Pd4S (Cmcm) by r²SCAN → formation energy -0.1 eV/atom; vs experimental value: Pd4S (P-421c): formation enthalpy = -16.5 kcal/mol (298 K)